DFT results

La3In5O12 (Ia-3d, No. 230) by HSE06+D3 → formation energy -2.40 eV/atom
Cu3AsSe2S2 (C2) by r2SCAN → formation energy -0.23 eV/atom
Cu2CdSiTe2Se2 (C2) by r²SCAN+rVV10 → formation energy -0.32 eV/atom
Sc2Ni2Al (P4/mbm) by r2SCAN → formation energy -0.53 eV/atom